Li2Mo3S4 (P1) by r2SCAN+rVV10 => atomic volume 16 Å³/atom
KIn5S8 (No. 12) by HSE06 => computed minimum direct energy gap 2.51 eV, computed E_g^SOC 2.39 eV
LiGaMo2O8 (No. 2) by r²SCAN => ρ 4.21 g cm⁻³, energy above the lowest-energy combination of other phases -5 meV per atom, cohesive energy 5.36 eV per atom; vs experiment: LiGaMo2O8 (phase not stated): density 4.13 g/cm³ (single crystal)
Ca2Sn3O8 (C2/m) by TASK => computed direct–fundamental bandgap difference (TASK) 0.27 eV
palladium selenite (PdSeO3) (No. 12), gap: HSE06, wavelength: 589, thickness: 500 by r2SCAN+rVV10 with independent particles and HSE06's gap, at 589 nm => n at 589 nm (for ħω < direct E_g) 2.27, refractive-index anisotropy Δn at 589 nm (when below the direct energy gap) 0.347
Mg4Se3S (No. 160), hydrogen at an interstitial site (H_i) by the study of a defect (r2SCAN+rVV10, against HSE06's band edges) => defect formation enthalpy at mid-gap E_F under the growth conditions most favourable to the defect 2.03 eV
CeInSb2 (C2221) by r2SCAN+rVV10 (remark: with most of the surface rearranged) => elongation ratio of the Wulff shape 1.04, flatness of the equilibrium crystal shape 1.018, Wulff area fraction of the main facet family 23 %, Wulff-averaged surface energy 0.84 J/m2, energy of formation for a particle 5 nanometres in size -0.564 eV per atom, sphericity of the Wulff shape 0.95
Pb3(BO3)2 (No. 12) by HSE06+D3 => net spin moment 0.0 μB/atom
Ga2O3 (Pbcn) by r2SCANh => computed bandgap energy 4.3 eV; vs experiment: Ga2O3 (β, monoclinic): band gap 4.6 eV (direct, approximate)
HfSnO4(100) slab (No. 65) by r²SCAN => ΔE_ads of undissociated H2 at the r²SCAN level -0.17 eV
NaCa2Cl5 (No. 63) by HSE06 => computed minimum direct energy gap 6.63 eV
PbZrO3 (I4/m) by HSEsol => net spin moment 0.0 μB/atom
Co13Ni16 (No. 217) by r²SCAN => atomic volume 11 Å³/atom
CrZrTe4 (P2/m) by r2SCAN+rVV10 => barrier height for layer gliding 3.25 meV/Å^2, interlayer sliding barrier (at the harder gap if there are two) 3.25 meV/Å^2
ScNbB3(170) slab (No. 63) by r²SCAN => vacuum work function 4.2 eV
A15 Nb3Bi by r²SCAN => ρ 10.54 g cm⁻³, energy above the lowest-energy combination of other phases -5 meV per atom, cohesive energy 5.42 eV per atom, DOS at E_F 0.31 per eV per atom
Cr8O21 (No. 2) by r²SCAN => ρ 3.09 g cm⁻³, energy above the lowest-energy combination of other phases 25 meV per atom, cohesive energy 4.84 eV per atom
Nb4Ni4Si7 (I4/mmm), (100) surface, no spin by r²SCAN => specific surface energy 2.0 J/m2
La5Sb3 (No. 193) by r²SCAN => ρ 6.63 g cm⁻³, energy above the lowest-energy combination of other phases 15 meV per atom, cohesive energy 4.59 eV per atom, DOS at E_F 0.80 per eV per atom
InV2O6 (No. 12) by HSE06 => computed minimum direct energy gap 2.51 eV, ρ 5.02 g cm⁻³, energy above the lowest-energy combination of other phases 53 meV per atom
aluminium telluride (Al2Te3) (No. 9), (10-1)-oriented surface by HSE06, as a correction to r2SCAN+rVV10 => HSE06 ionisation potential (IP) 5.71 eV, HSE06 electron affinity of the most stable surface 3.63 eV
Al3O3N (No. 166) by r²SCAN => atomic volume 9 Å³/atom
CuAu-ordered Ga2SbAs (No. 115) by r2SCAN with spin-orbit coupling => Rashba character of the spin texture around the conduction band minimum in r²SCAN 0.00 %, r²SCAN single-axis weight of the spin polarisation at the bottom of the conduction band 50 %, overall proportion of CBM spin polarization along one axis from r2SCAN 50 %, valley splitting Δ_v of the valence band edge at the r²SCAN level 0.000 meV
Zr3SiO8(001) slab (No. 121) by band alignment (HSE06, as a correction to r2SCAN) (remark: about 0.4 eV more on a face of like energy) => E_CBM − E_CBM(GaAs) at the HSE06 level 0.90 eV, HSE06 limiting barrier height from GaAs at the most stable surface 0.90 eV